First-principles data

PBEsol predicts that one Ag adatom on strained Ta(110) (ε_xx = ε_yy = +1.5%) (remark: not checked against measurements) has a surface migration energy by the hopping mechanism, easiest direction of 0.304 eV.
PBEsol gives a single Na atom adsorbed on Pt(111) (remark: the same calculation in r2SCAN+rVV10 missed its lab check on barriers) a surface migration energy by the hopping mechanism, easiest direction of 0.026 eV.
r2SCAN+rVV10 predicts that a single Al adatom on Cu(100) under 1.5% of biaxial tension (remark: not checked against measurements) has a surface migration energy by the hopping mechanism, easiest direction of 0.571 eV and a barrier for replacement of a surface-layer atom by the adatom (exchange process) of 0.661 eV.